With r2SCAN+rVV10, we obtain for C8H20I4N2O2Pb [C2/c] an average Bader volume of N of 10.3 Å3, an average Bader volume of H of 6.0 Å3, an average Bader volume of Pb of 26.5 Å3, an average Bader volume of C of 7.7 Å3, an average Bader volume of O of 14.8 Å3 and an average Bader volume of I of 51.4 Å3.
With r2SCAN+rVV10, we obtain for Ca5Bi3O [I4/mcm] an average Bader volume of Ca of 15.3 Å3, an average Bader volume of Bi of 52.7 Å3 and an average Bader volume of O of 18.1 Å3.
With r2SCAN, we obtain for Ta4C2PS [P-6m2] an average Bader volume of Ta of 12.1 Å3, an average Bader volume of C of 11.5 Å3, an average Bader volume of P of 18.4 Å3 and an average Bader volume of S of 18.9 Å3.
Calculations on NaCu2SnF8 [Cmmm] with r2SCAN+U yield an average Bader volume of Na of 7.8 Å3, an average Bader volume of Cu of 11.1 Å3, an average Bader volume of Sn of 9.4 Å3 and an average Bader volume of F of 14.9 Å3.
Calculations on YMg3Al8 [P3m1] with r2SCAN yield an average Bader volume of Y of 16.9 Å3, an average Bader volume of Mg of 7.2 Å3 and an average Bader volume of Al of 23.4 Å3.
Calculations on TiNb2Te4Se2 [R3m] with r2SCAN+rVV10 yield an average Bader volume of Ti of 10.5 Å3, an average Bader volume of Nb of 15.7 Å3, an average Bader volume of Te of 32.5 Å3 and an average Bader volume of Se of 30.0 Å3.
With r2SCAN, we obtain for NbRh4Pt4 [I4/mmm] an average Bader volume of Nb of 11.1 Å3, an average Bader volume of Rh of 14.1 Å3 and an average Bader volume of Pt of 16.3 Å3.
Calculations on Hg2Cl5 [C2/c] with r2SCAN+rVV10 yield an average Bader volume of Hg of 24.6 Å3 and an average Bader volume of Cl of 29.5 Å3.
Calculations on Rb3Ac2PuS6 [C2/m] with r2SCAN+rVV10 yield an average Bader volume of Rb of 28.8 Å3, an average Bader volume of Ac of 25.2 Å3, an average Bader volume of Pu of 21.4 Å3 and an average Bader volume of S of 35.9 Å3.
With r2SCAN+rVV10, we obtain for Ba4RhI2Cl [P2/m] an average Bader volume of Ba of 31.4 Å3, an average Bader volume of Rh of 41.9 Å3, an average Bader volume of I of 52.2 Å3 and an average Bader volume of Cl of 33.9 Å3.
Calculations on KPuIrO6 [Imma] with r2SCAN+U yield an average Bader volume of K of 23.9 Å3, an average Bader volume of Pu of 14.2 Å3, an average Bader volume of Ir of 11.0 Å3 and an average Bader volume of O of 15.5 Å3.
With r2SCAN+rVV10, we obtain for C10H15NO2S [P2_1] an average Bader volume of C of 8.2 Å3, an average Bader volume of H of 6.5 Å3, an average Bader volume of O of 18.8 Å3, an average Bader volume of N of 17.5 Å3 and an average Bader volume of S of 6.3 Å3.